Computed values

ZnGaAlGeN₄ (space group I4̄, tetragonal), temperature: 600, bands: hse06, carriers: holes, doping: 21; phonons at Γ and the response to a field (r2SCAN); DC dielectric constant specified in the AMSET settings 9.4; ħω_po 90 meV
Sc2O3 (space group R-3c), temperature: 900, bands: hse06, carriers: electrons, doping: 19; phonons at Γ and the response to a field (r2SCAN); DC dielectric constant specified in the AMSET settings 19.0; ħω_po 86 meV
InGaAl₂Sb₄ (space group I4̄, tetragonal), temperature: 900, bands: hse06, carriers: electrons, doping: 19; phonons at Γ and the response to a field (r2SCAN+rVV10); DC dielectric constant specified in the AMSET settings 13.7; ħω_po 27 meV
PbCuScTe₃ (space group Cmcm, orthorhombic), temperature: 600, bands: hse06, carriers: electrons, doping: 19; phonons at Γ and the response to a field (r2SCAN+rVV10); DC dielectric constant specified in the AMSET settings 87.9; ħω_po 12 meV
PbSnGeTe₃ (space group Cm, monoclinic), temperature: 600, bands: hse06, carriers: holes, doping: 19; phonons at Γ and the response to a field (r2SCAN+rVV10); DC dielectric constant specified in the AMSET settings 135.6; ħω_po 16 meV
Na₂ZnPbSn₄ (space group P1, triclinic), temperature: 600, bands: hse06, carriers: holes, doping: 19; phonons at Γ and the response to a field (r2SCAN); DC dielectric constant specified in the AMSET settings 31.4; ħω_po 12 meV
Cs₂KBi (space group P6₃/mmc, hexagonal), temperature: 600, bands: hse06, carriers: holes, doping: 19; phonons at Γ and the response to a field (r2SCAN+rVV10); DC dielectric constant specified in the AMSET settings 10.3; ħω_po 9 meV
RbAu (space group Fm3̄m, cubic), temperature: 300, bands: hse06, carriers: holes, doping: 19; phonons at Γ and the response to a field (r2SCAN+rVV10); DC dielectric constant specified in the AMSET settings 5.9; ħω_po 11 meV
Sr₄BiAsO (space group I4mm, tetragonal); phonons at Γ and the response to a field (r2SCAN+rVV10); DC dielectric constant specified in the AMSET settings 18.6; ħω_po 23 meV
PbTe (space group P63/mmc), temperature: 300, bands: hse06, carriers: holes, doping: 19; phonons at Γ and the response to a field (r2SCAN+rVV10); DC dielectric constant specified in the AMSET settings 189.0; ħω_po 15 meV
CuPt-ordered Ga2AsP (space group R3m); phonons at Γ and the response to a field (r2SCAN); DC dielectric constant specified in the AMSET settings 12.3; ħω_po 42 meV
CdZnSbAs (space group P2₁2₁2₁, orthorhombic), temperature: 600, bands: hse06, carriers: holes, doping: 19; phonons at Γ and the response to a field (r2SCAN); DC dielectric constant specified in the AMSET settings 27.8; ħω_po 14 meV